Q: What does HSE06 give for CaV2O6 in Pmn21?
A: The net magnetization is 0.0 μ_B/atom.

Task: estimate the isotropic Eliashberg theory in r2SCAN result for CoGe2 in Cmce.
Answer: T_c (isotropic Migdal–Eliashberg) 0.0 K

As measured, PtO2 (α, P-3m1) has a highest zone-centre phonon of 560 cm⁻¹ (Eg, highest of Raman-active modes only, Raman scattering).
Q: What does HSE06 give for beta-PtO2 in No. 58?
A: The position of the strongest Raman peak (HSE06) is 207 cm⁻¹, the HSE06 Raman efficiency of the most intense line above 50 cm⁻¹ is 1674.8 10⁻⁹ per cm and steradian, the total Raman dS/dΩ (HSE06, non-LO modes with ω > 50 cm⁻¹) is 2448.9 10⁻⁹ per cm and steradian, the strongest-peak-to-total Raman area ratio A_peak/A_total (HSE06) is 68 % and the HSE06 maximum zone-center phonon frequency without the non-analytical term correction is 781 cm⁻¹.

Q: What does r2SCAN+rVV10 give for PtAsP in No. 198?
A: The formation energy is -0.7 eV atom⁻¹.

Q: What does r2SCAN give for Li2AcAlS4 in No. 152?
A: The V/N is 22 Å³/atom.

Q: What does r2SCAN+U give for KCoPt2O6 in P-31m?
A: The net magnetization is 0.0 μ_B/atom.

Q: What does r2SCAN+rVV10 give for Y2Mg2Ru in No. 139?
A: The shear modulus G is 32 GPa and the elastic modulus (E) is 81 GPa.

Task: estimate the HSE06 result for BiGaO3 in R3c.
Answer: electronic part of the relative permittivity (ε_el) 5.10, lowest optical phonon frequency at Γ 76 cm⁻¹ and max. Gamma-point phonon frequency (incl. LO/TO splitting) 702 cm⁻¹

Q: What does r2SCAN give for CuIn2S4 in Fd-3m?
A: The electrical resistivity at 300 K is 43 μΩ-cm.

Q: What does PBEsol with the coupling to phonons give for B5CN4 in No. 82?
A: The electronic heat capacity coefficient γ_el is 9.45 mJ/(mol K²).

Q: What does HSE06 give for Li2InGeO3N in No. 31?
A: The net magnetization is 0.0 μ_B/atom.

Task: estimate the r2SCAN result for CuSbTe2 in No. 160.
Answer: V/N 29 Å³/atom

Q: What does r2SCAN+rVV10 give for the (110) BaCaSi surface in No. 216?
A: The E_surf is 0.6 J/m².

Task: estimate the r2SCAN result for the (110) tetragonal SiS2 surface in No. 122.
Answer: VBM depth below vacuum 7.0 eV

Task: estimate the r2SCAN+rVV10 result for CaCd2Sb2 in P-3m1.
Answer: computed direct band gap 0.64 eV

Task: estimate the r2SCAN result for RbMn8As4Te2 in I4/mmm.
Answer: formation energy -0.5 eV atom⁻¹

Task: estimate the HSE06 result for Ba5Ti2N6 in No. 2.
Answer: net magnetization 0.0 μ_B/atom

Task: estimate the r2SCAN result for Y3AgCuAuTe6 in Cm.
Answer: lattice contribution to the thermal conductivity at 300 K, maximized over direction (Boltzmann equation, r2SCAN functional) 1.02 W/m·K

Q: What does r2SCAN give for BaFe2Sb2 in No. 139?
A: The formation energy is -0.4 eV atom⁻¹.

Q: What does r2SCAN give for Cu15Zn8GeS24 in No. 156?
A: The V/N is 18 Å³/atom.

Task: estimate the Boltzmann equation in PET-OMat, on a structure that the potential relaxed and DFT didn't result for AgCrVO3F3 in No. 19 (temperature: 300).
Answer: relative weight of the Wigner coherence term in κ_lat at 300 K (BTE with an ML interatomic potential) 52.15 %, four-phonon scattering fraction for heat-carrying phonons at 300 K (BTE, MLIP) 11.6 %, cutoff MFP giving half of the total lattice thermal conductivity at 300 K by the BTE with a machine-learned force field 1.3 nm, 300 K lattice thermal conductivity (LTC) along a from the Peierls–Boltzmann equation using a machine-learned potential 0.99 W/m·K, lattice thermal conductivity along the b axis at 300 K from the Boltzmann transport equation with a machine-learning potential 1.12 W/m·K and c-axis κ_lat at 300 K from Boltzmann transport with a machine-learned force field 0.85 W/m·K

Q: What does r2SCAN give for ordered K0.625Na0.25Li0.125Si in No. 4 (elements: K and Na)?
A: The formation energy E_f of the most favorable K–Na swap defect is 0.02 eV.

Task: estimate the r2SCAN result for HfPd2Ag3 in No. 129.
Answer: electrical resistivity due to phonon scattering at 300 K in the direction of highest conductivity, calculated with r²SCAN 12.26 μΩ-cm, resistivity ratio of the least conductive to the most conductive direction at the r2SCAN level 2.34, Ziman resistivity ρ_e-ph at T = 77 K (r²SCAN) 2.90 μΩ-cm, temperature coefficient of the phonon-limited resistivity at 300 K in r2SCAN 0.349 % per K, Drude relaxation time at 300 K (r2SCAN) 19.4 fs and intraband plasma energy at the r2SCAN level 4.08 eV

Task: estimate the Boltzmann equation in the hybrid HSE06 result for AgCuVO4 in No. 62 (temperature: 300).
Answer: average phonon linewidth as a percentage of frequency at 300 K from a BTE calculation at the HSE06 level 4.47 % and relative weight of the Wigner coherence term in κ_lat at 300 K (BTE with the HSE06 hybrid functional) 29.15 %